{"formula": "cubic Os1 Sb1 Ta1 (110) surface", "sg": "F-43m", "case": "t_film = 13.1 Å", "xc": "HSE06", "CBM depth below vacuum [eV]": 4.1}
{"formula": "Ba3Sr3Ca8", "sg": "P-1", "xc": "HSE06", "density of electronic states g(E) within roughly 0.4 eV on either side of the Fermi level [states/eV per atom]": 1.031}
{"formula": "tetragonal ordered Ge₀.₄Si₀.₆", "sg": "I-4m2", "case": "neutral Si vacancy (V_{Si}) (site 3 of 3), 30 atoms per supercell", "xc": "HSE06", "calculated highest occupied to lowest unoccupied eigenvalue gap [eV]": 0.000}
{"formula": "monoclinic ordered Hf₁.₅Ti₀.₅GaSi₂", "sg": "Cm", "xc": "PET-MAD-S 1.6 (machine-learned potential)", "atomic volume [A^3/atom]": 16}
{"formula": "NbSn2S6", "sg": "R-3", "xc": "r2SCAN+D3(BJ)", "lattice constant a [angstrom]": 6.341, "lattice parameter c [angstrom]": 17.45}
{"formula": "zeta-Fe2N-type CV₂ (001) surface", "case": "t_film = 12.5 Å", "xc": "r2SCAN", "specific surface energy [J m-2]": 3.3}
{"formula": "tetragonal Mg1 Pd2 Zr1", "sg": "P4/mmm", "case": "neutral Pd on the Mg site (Pd_{Mg}), 32 atoms per supercell", "xc": "HSE06", "density of electronic states g(E) within roughly 0.4 eV on either side of the Fermi level [states/eV per atom]": 0.497}
{"formula": "tetragonal F8 Fe2 Mn1 (110) surface", "sg": "I-42m", "case": "t_film = 10.0 Å", "xc": "PBEsol+DMFT", "remark": "not the ground state", "largest long-lived d-shell local moment in the paramagnetic state [μ_B]": 4.917, "maximum instantaneous local moment of a d shell [μ_B]": 4.925}
{"formula": "triclinic ordered Rb₁.₅K₀.₅SnI₆", "sg": "P1", "xc": "rSCAN", "remark": "doubtful: it includes the strain energy of another functional's geometry", "mixing energy relative to K₂SnI₆ and Rb₂SnI₆ in the P21/c structure [meV atom⁻¹]": 1.149}
{"formula": "trigonal ordered PtSe₁.₅S₀.₅", "sg": "P-3m1", "xc": "HSE06+D3(BJ)", "remark": "doubtful: it includes the strain energy of another functional's geometry", "E_form [eV/atom]": -0.5}
{"formula": "K2NiPbN6O12", "sg": "Fm-3", "case": "Se substituting for N, 1 in 12", "xc": "r2SCAN+rVV10", "total spin magnetic moment of the cell [μ_B]": 3, "largest on-site spin moment [μ_B]": 1.510}
{"formula": "rhombohedral Cs2 Cu1 Rb3 Sb2", "sg": "R3m", "xc": "optB88-vdW", "mixing energy relative to Cs₅CuSb₂ and Rb₅CuSb₂ in the R-3m structure [meV atom⁻¹]": -13.05}
{"formula": "rhombohedral ordered Cd₀.₂Zn₀.₈Se₀.₂Te₀.₈", "sg": "R3m", "xc": "PBEsol", "bulk elastic modulus [GPa]": 50}
{"formula": "HfFeB4", "sg": "Cmmm", "case": "neutral C interstitial, 24-atom cell", "xc": "rMS-RPBEl", "density of electronic states g(E) within roughly 0.4 eV on either side of the Fermi level [states/eV per atom]": 0.339}
{"formula": "MoP", "sg": "P3m1", "case": "Na substituting for Mo, 1 in 18", "xc": "HSE06", "density of electronic states g(E) within roughly 0.4 eV on either side of the Fermi level [states/eV per atom]": 0.290}
{"formula": "monoclinic Be2 Mg1 Te3", "sg": "Cc", "xc": "r2SCAN", "hole eff. mass (directional harmonic avg.) [m_e]": 0.348}
{"formula": "tetragonal In1 Pd5 Se1", "sg": "P4/mmm", "case": "S incorporated on the Se sublattice (S_{Se}), on 1 of 4 sublattice sites", "xc": "HSE06", "remark": "doubtful: it includes the strain energy of another functional's geometry", "substitution energy E_sub [eV]": 0.1}
{"formula": "rhombohedral C5 Si2 Ti1 W2", "sg": "R3m", "case": "neutral Si vacancy (V_{Si}) (site 2 of 2), vs. pure elements, 40 atoms/cell", "xc": "r2SCAN", "defect formation energy [eV]": 3.6}
{"formula": "BeCd3S4", "sg": "I-42m", "xc": "LDA", "calculated electronic band gap [eV]": 1.4}
{"formula": "trigonal Au1 In1 Ni2 Sb1", "sg": "P3m1", "case": "neutral native Ni interstitial (Niᵢ), vs. pure elements, 45 atoms/cell", "xc": "LDA", "remark": "doubtful: it includes the strain energy of another functional's geometry", "defect formation energy [eV]": -0.1}
{"formula": "hexagonal As3 Rh6 Sb1 Sr1", "sg": "P-6m2", "case": "neutral As on the Rh site (As_{Rh}) (4-fold site), vs. pure elements, 33 atoms/cell", "xc": "optB88-vdW", "remark": "doubtful: it includes the strain energy of another functional's geometry", "defect formation energy [eV]": 2.5}
{"formula": "tetragonal Cu2 O8 Sr5", "sg": "I4/mmm", "case": "neutral native Cu interstitial (Cuᵢ), 45 atoms per supercell", "xc": "HSE06", "calculated largest eigenvalue gap in the neighborhood of the Fermi level [eV]": 1.337, "calculated highest occupied to lowest unoccupied eigenvalue gap [eV]": 1.337, "total spin magnetic moment of the cell [μ_B]": 1, "largest on-site spin moment [μ_B]": 0.623}
{"formula": "trigonal ordered HfSe₁.₈Te₀.₂", "sg": "P3m1", "case": "Sb incorporated on the Se sublattice (Sb_{Se}) (site 1 of 9), on 1 of 27 sublattice sites", "xc": "rVV10", "density of electronic states g(E) within roughly 0.4 eV on either side of the Fermi level [states/eV per atom]": 0.234}
{"formula": "orthorhombic As1 Sc4 Te3", "sg": "Cmmm", "xc": "LDA", "density of electronic states g(E) within roughly 0.4 eV on either side of the Fermi level [states/eV per atom]": 0.611}
{"formula": "triclinic Ag2 F6 Ga1 Pd1", "sg": "P-1", "xc": "r2SCAN", "E_form [eV/atom]": -1.8}
{"formula": "rhombohedral As3 Sb1 Te4 Y8", "sg": "R-3m", "xc": "r2SCAN", "lattice constant a [angstrom]": 8.501, "lattice parameter c [angstrom]": 21.25}
{"formula": "monoclinic Ca1 O5 Te1 Zn1", "sg": "C2/c", "xc": "BEEF-vdW", "m_e* [m_e]": 0.37}
{"formula": "SrSi7P10", "sg": "P1", "xc": "optB88-vdW", "E_form [eV/atom]": -0.3}
{"formula": "SiO2", "sg": "I-42d", "case": "Bi substituting for Si, 1 in 16", "xc": "MS-B86bl", "total spin magnetic moment of the cell [μ_B]": 1, "largest on-site spin moment [μ_B]": 0.171}
{"formula": "Ba3CaF8", "sg": "I4/mmm", "case": "neutral Ba vacancy (site 1 of 2), 24-atom cell, from the pure elements", "xc": "r2SCAN", "defect formation energy [eV]": 14.6}
{"formula": "monoclinic ordered ZnGeSb₀.₅As₁.₅", "sg": "C2", "xc": "PBEsol", "atomic volume [A^3/atom]": 24}
{"formula": "tetragonal Cr1 N1 Ti1", "sg": "P4/nmm", "case": "neutral Ti on the Cr site (Ti_{Cr}), 24 atoms per supercell", "xc": "r2SCAN-L", "density of electronic states g(E) within roughly 0.4 eV on either side of the Fermi level [states/eV per atom]": 0.563}